Within DFT-r2SCAN, Si on O's site in rutile GeO2 (space group P42/mnm) is found to have a Q_Bader(Si), q = +4 of 2.41 e and a Q_Bader(Si), q = +2 of 2.23 e.

An O atom (bonded to C, and to 3 Mo of the surface) of intact adsorbed acetic acid on bare (110)-oriented molybdenum surface (adsorbed at a surface density of 0.89 × 10¹⁴ per cm²) was studied in PBEsol ΔSCF on r2SCAN+rVV10 geometries (remark: not checked against measurements), where its O 1s binding energy shift relative to O bonded to C in gas-phase AcOH (work function of the adsorbate-free surface added) equals -1.52 eV.

The reaction O-[C4H12NSi]* + Mo(NtBu)2(NMe2)2 → O-Mo(NtBu)2(NMe2)* + [C4H12NSi]NMe2 (Mo(NtBu)2(NMe2)2 = bis(tert-butylimido)bis(dimethylamido)molybdenum) at a full inhibitor layer of bis(dimethylamino)dimethylsilane (bound by SiMe2(NMe2)2 + H* → SiC4H12N* + C2H7N; 2.1 per nm²) on a-SiO₂ with a surface OH coverage of 4.1 per nm² (1.45 nm² periodic slab, gas held at 10 Pa) was studied in transition-state theory on ωB97M-V//r2SCAN+rVV10 (remark: not checked against measurements; from a constrained structure, not a true saddle; one patch of a glass that a learned potential made; the slab has a lower form; with estimated vibrations), where its log10 of the net rate per site in s⁻¹ at 150 °C, for this reaction in the absence of competing ones equals -19.7, its log10 of the net rate per site in s⁻¹ at 250 °C, for this reaction in the absence of competing ones equals -17.5 and its log10 of the net rate per site in s⁻¹ at 350 °C, for this reaction in the absence of competing ones equals -16.0.

Within rev-vdW-DF2 on r2SCAN+rVV10 geometries, single Cs atom on free-standing ML 1H-MoS₂ with a pair of nearest-neighbour vacant S columns (remark: not checked against measurements) is found to have a through-sheet diffusion barrier from where the atom lands of 5.80 eV.

Within HSE06 on r2SCAN geometries, an O atom (bonded to 1 In, 1 Ga and 1 Zn; to 2 In, 1 Ga and 1 Zn without the defect; 2.23 Å from the defect) at an O vacancy holding one H (charge -1; as H on metal; the missing O was bonded to 1 In and 2 Ga; nearest metals Ga at 1.7 Å, Ga at 1.8 Å, In at 2.5 Å, Ga at 3.4 Å and Zn at 3.4 Å) in amorphous phase of InGaZnO₄ (270 K/ps quench) (remark: such values missed their lab check; a learned potential made the glass; metals trap two of the electrons, and in HSE06 such forms are almost never as stable as charge +1; includes a lasting rearrangement of the glass) is found to have a ¹⁷O C_Q of 5.90 MHz.

Within r2SCAN+rVV10, the etch step *Ti + *Cl → TiCl(g) (the Ti is an adatom, and takes Cl from the terrace) on Ti(0001) with 0.8 Cl per nm² on its terrace (1.19 nm² cell) (remark: r2SCAN+rVV10's magnetism here may be an artefact; the saddle may be that of another motion) is found to have a titanium-chlorine distance in the transition-state geometry, for the bond that forms of 3.99 angstrom, a Ti-Cl interatomic distance at the saddle point, shorter of two bonds the reaction breaks of 2.44 angstrom, a Ti-Cl interatomic distance at the saddle point, longer of two bonds the reaction breaks of 3.15 angstrom and a lower bound on ν‡, the imaginary frequency at the saddle point of 77 cm⁻¹.

Within DD-PBE0 on HSE06 geometries, interstitial Ca in diamond cubic Si (space group Fd-3m) (charge +1, spin 1/2, about C3v symmetry, nucleus: Ca with 10 Si at 2.55 to 2.83 Å, part of the defect and with the most spin) (remark: probably depends on the cell's size) is found to have a ⁴³Ca quadrupolar coupling constant C_Q of 0.34 MHz and a net unpaired spin inside the atomic Voronoi polyhedron of 0.067 electrons.

The recoil ejection of HfF from the surface of initially bare monoclinic HfO2(-111), then modified (O replaced by 2 F: 0.8 per nm²) (kick along the outward normal to the group HfF as a whole with ligands that it shared with its neighbours, which has 5 Hf-O, 1 Hf-F and 1 F-Hf bonds to the surface and whose Hf lies 1.23 Å below the highest atom, 1.31 nm² cell at 0 K) was studied in DFT-r2SCAN, where its mean length of its Hf-O bonds to the surface (before the kick) equals 2.11 Å, its Hf–F bond length to the surface before the recoil equals 2.78 angstrom, its F–Hf bond length to the surface before the recoil equals 2.13 angstrom, its Hf-F bond length within the group (before the kick) equals 2.14 Å, its total Bader charge of the group before recoil equals 1.91 e and its Bader partial charge on the recoil hafnium atom before it is kicked equals 2.67 e.